First-principles data

Calculations on BaHfTi7O3N7 (I4/mmm) with r²SCAN yield a magnetic moment of 0.00 μB/atom.

With vdW-DF-cx, we obtain for TiNF (Pmmn) a magnetic moment of 0.00 μB/atom.

Calculations on ScCsSeS (#160) with r2SCAN+rVV10 yield a magnetic moment of 0.00 μB/atom.

Calculations on Al9Co2K (#191) with r²SCAN yield a magnetic moment of 0.00 μB/atom.

With r²SCAN, we obtain for AlGaAgKO4 (#7) a magnetic moment of 0.00 μB/atom.

With r²SCAN, we obtain for strontium telluride (#216) a magnetic moment of 0.00 μB/atom.

Calculations on Fe2TiO5 (Cmc21) with r2SCAN+U yield a magnetic moment of 0.00 μB/atom.

With r2SCAN+rVV10, we obtain for ullmannite-type IrBiSe a magnetic moment of 0.00 μB/atom.

With r2SCAN+rVV10, we obtain for VAg2CsSeS3 (#33) a magnetic moment of 0.00 μB/atom.

Calculations on Zr4N5H (Cm) with PBEsol yield a magnetic moment of 0.00 μB/atom.

Calculations on TlLi5O4 (#137) with r²SCAN yield a magnetic moment of 0.00 μB/atom.

With r²SCAN, we obtain for PdPt3Sc4O14 (C2/m) a magnetic moment of 0.00 μB/atom.

With HSE06, we obtain for Sr10O4(AsO3)3(AsO4) (P1) a magnetic moment of 0.00 μB/atom.

With r²SCAN, we obtain for Hg2Zr2Hf2C3 (#166) a magnetic moment of 0.00 μB/atom.

Calculations on Au2Na4Se (#139) with r2SCAN+rVV10 yield a magnetic moment of 0.00 μB/atom.

With r²SCAN, we obtain for Ti2Fe3Sb2 (R3m) a magnetic moment of 0.00 μB/atom.